At the r²SCAN level, Zn4B6O13 in I-43m (temperature: 300) shows a relative weight of four-phonon processes in the scattering of heat-conducting phonons at 300 K (r2SCAN Boltzmann transport) of 4.7 %.
According to r²SCAN, a (201)-oriented NiCo2B surface in Pnma has a surface energy of 2.58 J/m^2.
At the G0W0@r²SCAN level, Ta3BC2 in Cmcm (start: r²SCAN) shows an inelastic lifetime τ of 2 eV electrons in the G0W0 approximation of 13.2 fs, a G₀W₀ IMFP for 2 eV electrons of 7.2 nm, an inelastic lifetime τ of 2 eV holes in the G0W0 approximation of 11.6 fs, a hole λ_inel (2 eV, G₀W₀) of 5.1 nm and a G₀W₀ IMFP for 5 eV electrons of 1.1 nm.
According to r²SCAN+DMFT at 600 K with a fixed double counting, paramagnetic, with an assumed rate for phonons, Ga8Fe17V7 in I4mm (double counting: fixed, bands: r2scan, kelvin: 600) has a DMFT-calculated specific electrical resistance at 600 K of 838 μΩ cm.
At the r²SCAN+U level, a (110)-oriented NiMgO2 surface in P4/mmm shows an ionization energy of 5.09 eV.
According to r²SCAN, Lu2O2(SO4) in C2/c has a magnetic moment per atom of 0.00 μ_B/atom.
According to r²SCAN+U, γ-Ti3O5 has a K_0 of 191 GPa.
According to r²SCAN, Co3Ni3CuSi14 in R3 has a K_0 of 176 GPa.